- TiW2 (I4/mmm): HSE12s DOS within ~0.2 eV of EF 0.862 states/eV per atom, mean carrier speed at the Fermi energy 4.663 10⁵ m/s
- ThAu2Si2 (100) (#139), slab thickness = 8.6 Å: r2SCAN+SOC DOS within ~0.2 eV of EF 0.464 states/eV per atom
- Mg2Pd3Sb, (11-20) film, about 9 Å thick (on the ordered crystal's own axes), with Cd for the outermost Mg: vdW-DF2 DOS within ~0.2 eV of EF 0.373 states/eV per atom
- MgLaCu2Ga2 (10-10) (#164), slab thickness = 11.0 Å: HSE06 hybrid DFT DOS within ~0.2 eV of EF 0.478 states/eV per atom
- ZrPdSn (11-20) (#194), slab thickness = 9.3 Å: HSE06 hybrid DFT DOS within ~0.2 eV of EF 0.588 states/eV per atom
- HfZr3NbN5 (010) (#44), slab thickness = 4.5 Å: r2SCAN meta-GGA DOS within ~0.2 eV of EF 0.479 states/eV per atom
- Co2NiAl5 (100) (#107), slab thickness = 4.0 Å: r2SCAN meta-GGA DOS within ~0.2 eV of EF 0.607 states/eV per atom
- BaAu4As2 (C2/m), (100) surface, 12.0 Å film: OFR2 DOS within ~0.2 eV of EF 0.218 states/eV per atom